Computed values

PbCdS2O6 (space group Pm), +2% uniaxial strain along [001]
functional: DFT-PBEsol
lattice constant a: 4.354 Å
lattice constant b: 5.220 Å
lattice constant c: 6.334 Å
density: 5.872 g/cm³
mean distance to the nearest neighbour: 1.734 Å
shortest distance from Cd to its first shell of neighbours: 2.388 Å

HfMoB4 (space group Pmmm)
functional: DFT-PBEsol
volume: 9 Å³ per atom